Computed values

compound, symmetry, system, method, result, lab value
Ta3N2, #167, -, r2SCAN, calculated band gap 0.00 eV, -
BaInO, #123, -, r2SCAN, bulk modulus 56 GPa, -
Hf2IrAl3, R-3m, (11-20) surface, r2SCAN, surface energy 2.08 J/m2, -
BeZrO3, #167, -, r2SCAN, volume 10.7 Å³/atom, -
Au3Sn5P6, #217, "temperature: 600, bands: hse06, carriers: holes, doping: 19", "AMSET without the carriers' screening of phonons (r²SCAN's bands fitted to HSE06's, with spin-orbit coupling)", Seebeck coefficient with 10¹⁹ holes per cm³ at 600 K by AMSET 476 μV/K; peak power factor with holes at 600 K by AMSET 81.7 μW/(cm K²); peak power factor with holes at 600 K by AMSET along the best axis 81.7 μW/(cm K²); ratio of the best axis's peak power factor with holes at 600 K by AMSET to the worst axis's at that doping 1.0; peak figure of merit with holes at 600 K for an assumed lattice 2.47, -
Ti2TaO2N3, #63, -, r2SCAN, density 6.16 g/cm³; energy above competing phases 3 meV/atom; cohesive energy 6.86 eV/atom, -
GeS2, I-42d, -, r2SCAN, lattice thermal conductivity in its best direction at 300 K by the Boltzmann equation in r2SCAN 8.99 W/(m K), -
monoclinic copper germanium sulfide, -, -, r2SCAN, lattice thermal conductivity along a at 300 K by the Boltzmann equation in r2SCAN 6.18 W/(m K); lattice thermal conductivity along b at 300 K by the Boltzmann equation in r2SCAN 5.95 W/(m K); lattice thermal conductivity along c at 300 K by the Boltzmann equation in r2SCAN 6.14 W/(m K); free path beyond which half of the heat is carried at 300 K by the Boltzmann equation in r2SCAN 136.5 nm; mean lattice thermal conductivity with one isotope of each element at 300 K by the Boltzmann equation in r2SCAN 6.05 W/(m K); share of the heat-carrying phonons' scattering that is by four-phonon collisions at 300 K by the Boltzmann equation in r2SCAN 13.0 %, "thermal conductivity = 1.2 W/(m K) (polycrystal, 298 K)"
Zn2AsI, #59, (001) face, r²SCAN+rVV10, surface energy 0.12 J/m2, -
Ba6SrYb2Al6O18, #166, -, r2SCAN, energy above competing phases 27 meV/atom, -
TaNbMo2, #225, -, r2SCAN, density 11.61 g/cm³; energy above competing phases 3 meV/atom; cohesive energy 6.58 eV/atom; states at Fermi level 0.54 per eV per atom, -
CaSc3V2Mo2C8, #156, -, PBEsol, shear modulus 144 GPa; Young's modulus 354 GPa, -
PbSb4Te7, #164, -, rev-vdW-DF2, density 6.66 g/cm³; energy above competing phases 9 meV/atom, -
Sc6O5N, Pmmm, -, r²SCAN with the coupling to phonons, Sommerfeld coefficient γ in r2SCAN 18.81 mJ/(mol K²), -
Y3Ni2B6, #71, spin-orbit: if heavy, anisotropic Eliashberg theory in r²SCAN, "superconducting temperature by anisotropic Eliashberg theory in r2SCAN, with any correction for spin-orbit coupling 0.8 K", -
MgAl3, P4/mmm, (103) surface, r2SCAN, work function 3.98 eV, -